Simulation summary

YbOBr (space group P4/nmm, No. 129), I_Br center, 1 out of 8 by optB86b-vdW (remark: doubtful: it includes the strain energy of another functional's geometry) -> substitution energy 0.52 eV
Nb4C2SiGe (space group P-6m2), N substituting for C, 1 in 8 by HSE06 -> substitution energy -0.49 eV
Ga₅Al₃N₆P₂ (space group Cm, No. 8), Sn_P center (next to 3 Al and 1 Ga), 1 out of 4 by r²SCAN+D3(BJ)-ATM -> substitution energy 4.68 eV
BaRuO4 (space group P21/c), F substituting for O (site 4 of 4), 1 in 16 by r2SCAN -> substitution energy -0.84 eV
ZrFe₃B₂ (space group P6/mmm, No. 191), Cu_Fe center, 1 out of 18 by SOGGA (remark: doubtful: it includes the strain energy of another functional's geometry) -> substitution energy 0.28 eV
MnAgIn₂Se₄ (space group I4̄2m, No. 121), Sb_Se center, 1 out of 16 by MACE-MPA-0 (machine-learned potential) -> substitution energy 0.78 eV
Pd₂SbTe₃ (space group P3̄, No. 147), Bi_Sb center, 1 out of 6 by MS-PBEl (remark: doubtful: it includes the strain energy of another functional's geometry) -> substitution energy 0.13 eV
Ti₅Ge₃ (space group P6₃/mcm, No. 193), Cu_Ge center, 1 out of 12 by LDA (remark: doubtful: it includes the strain energy of another functional's geometry) -> substitution energy 2.17 eV
Ca₃PdAg₂ (space group P4/mmm, No. 123), Pt_Pd center, 1 out of 4 by PET-OMat-S (machine-learned potential) -> substitution energy -0.49 eV
haydeeite (MgH₆Cu₃O₆Cl₂), P_O center, 1 out of 18 by r2SCAN -> substitution energy 4.56 eV
ScZrIn (space group P6₃/mmc, No. 194), Pb_In center, 1 out of 12 by r²SCAN+SOC -> substitution energy -0.12 eV
La2AlSi (space group Pmc21), As substituting for Si, 1 in 8 by r2SCAN -> substitution energy -1.29 eV
MgPd₄In₃ (space group I4/mmm, No. 139), Zn_Mg center, 1 out of 4 by MACE-MPA-0 (machine-learned potential) -> substitution energy 0.69 eV
La₄Ni₃Bi₈ (space group P4̄m2, No. 115), Sn_Bi center (site 2 of 4), 1 out of 16 by LDA (remark: doubtful: it includes the strain energy of another functional's geometry) -> substitution energy 0.37 eV
BeHg3S4 (space group I-42m), Bi substituting for Hg (site 1 of 2), 1 in 24 by PBEsol (remark: doubtful) -> substitution energy 0.84 eV
La₂Au₄GaGe₃ (space group C222, No. 21), Si_Ge center (4-fold site), 1 out of 9 by HSE06 -> substitution energy 0.03 eV
Be₂ZnSe₃ (space group Cc, No. 9), As_Se center (site 1 of 3), 1 out of 18 by r2SCAN -> substitution energy 2.44 eV
6R-TaSe2 (space group R3m), Co substituting for Ta (site 2 of 2), 1 in 8 by PET-OMat-S (machine-learned potential) (remark: doubtful: it includes the strain energy of another functional's geometry) -> substitution energy 1.93 eV
L12 TiPd₃, Ni_Ti center, 1 out of 8 by PBEsol -> substitution energy 2.42 eV
TiAu₂ (space group I4/mmm, No. 139), Ta_Ti center, 1 out of 9 by r2SCAN -> substitution energy 1.36 eV
K₂HgTe₂ (space group Ibam, No. 72), Se_Te center, 1 out of 12 by LDA (remark: doubtful: it includes the strain energy of another functional's geometry) -> substitution energy -0.15 eV
cubic Laves phase TiCr₂, Hf_Cr center, 1 out of 16 by PET-OMat-S (machine-learned potential) -> substitution energy 1.54 eV
Co2ZrSi2 (space group I4/mmm), Zn substituting for Zr, 1 in 5 by r2SCAN -> substitution energy 3.97 eV
PtPd₂Te₄Se₂ (space group Cm, No. 8), S_Se center (next to 3 Pd), 1 out of 6 by TM (remark: doubtful: it includes the strain energy of another functional's geometry) -> substitution energy 0.14 eV
Fe₂GaSi (space group P4/mmm, No. 123), Co_Fe center, 1 out of 16 by BEEF-vdW (remark: doubtful: it includes the strain energy of another functional's geometry) -> substitution energy -0.41 eV
InGa₃Al₂N₆ (space group Pmm2, No. 25), C_N center (site 2 of 4), 1 out of 12 by HSE06 (remark: doubtful: it includes the strain energy of another functional's geometry) -> substitution energy 4.27 eV
chalcopyrite CuGaS₂ (space group I4̄2d, No. 122), Li_Cu center, 1 out of 10 by PET-OMAD-S (machine-learned potential) -> substitution energy -1.69 eV
BeCd₃S₄ (space group P4̄3m, No. 215), P_S center, 1 out of 16 by r2SCAN -> substitution energy 2.73 eV
Hf₃Fe₂Ni (space group P4/mmm, No. 123), Pd_Ni center, 1 out of 4 by r2SCAN -> substitution energy -0.30 eV
TlSnGaF₆ (space group P3, No. 143), Ag_Sn center, 1 out of 6 by r2SCAN -> substitution energy 2.72 eV
NiCr₂TiO₆ (space group R3, No. 146), Nb_Ti center, 1 out of 4 by r²SCAN+rVV10 -> substitution energy 2.43 eV
Sn₃Si₅C₃Ge₅ (space group Pm, No. 6), P_Ge center (site 1 of 5), 1 out of 10 by HSE06 -> substitution energy -0.16 eV